{"formula": "isolated In adatom at the B-type step (triangular microfacet) on Rh(111)", "xc": "transition-state theory on r2SCAN+rVV10 with PBEsol's prefactor", "remark": "this method missed its lab check on barriers; the slab's magnetism may be an artefact", "per-path rate constant for hopping along the foot of the step at 25 °C [s⁻¹]": 3.2e+06, "per-path rate constant for hopping along the foot of the step at 100 °C [s⁻¹]": 4.5e+07, "per-path rate constant for hopping along the foot of the step at 250 °C [s⁻¹]": 9.3e+08, "per-path rate constant for hopping along the foot of the step at 400 °C [s⁻¹]": 5e+09}
{"formula": "isolated Cr adatom on Pd(111) at an A step (square microfacet)", "xc": "transition-state theory on PBEsol", "remark": "the same calculation in r2SCAN+rVV10 missed its lab check on barriers", "per-path rate constant for hopping along the foot of the step at 25 °C [s⁻¹]": 3800, "per-path rate constant for hopping along the foot of the step at 100 °C [s⁻¹]": 260000, "per-path rate constant for hopping along the foot of the step at 250 °C [s⁻¹]": 3.1e+07, "per-path rate constant for hopping along the foot of the step at 400 °C [s⁻¹]": 4.5e+08}
{"formula": "a single Au adatom at a B step (with a triangular microfacet) of Pt(111)", "xc": "transition-state theory on RPBE with PBEsol's prefactor", "remark": "the same calculation in r2SCAN+rVV10 missed its lab check on barriers; the program warned about an electronic state", "per-path rate constant for hopping along the foot of the step at 25 °C [s⁻¹]": 4.6e+06, "per-path rate constant for hopping along the foot of the step at 100 °C [s⁻¹]": 6e+07, "per-path rate constant for hopping along the foot of the step at 250 °C [s⁻¹]": 1.1e+09, "per-path rate constant for hopping along the foot of the step at 400 °C [s⁻¹]": 5.6e+09}
{"formula": "isolated Mo adatom at the B-type step (triangular microfacet) on Os(0001)", "xc": "transition-state theory on PBEsol with r2SCAN+rVV10's prefactor", "remark": "the same calculation in r2SCAN+rVV10 missed its lab check on barriers", "per-path rate constant for hopping along the foot of the step at 25 °C [s⁻¹]": 0.029, "per-path rate constant for hopping along the foot of the step at 100 °C [s⁻¹]": 18, "per-path rate constant for hopping along the foot of the step at 250 °C [s⁻¹]": 27000, "per-path rate constant for hopping along the foot of the step at 400 °C [s⁻¹]": 1.6e+06}